When the reaction Ru(acac)2(CO)$_2$* → Ru(CH$_3$C(O)CHC(CH$_2$)O)(acac)(CO)$_2$* + H* on Ru(10$\bar{1}$5) precovered with 4.1 CH$_3$ per nm² (1.69 nm² cell, acac: acetylacetonate) is calculated with r2SCAN+rVV10//rev-vdW-DF2 (remark: the same calculation in rev-vdW-DF2 missed its lab check on clean surfaces' barriers; it binds differently on the clean surface), the ΔE$_a$,app (covered − clean), with gas-phase reference states is 1.39 eV.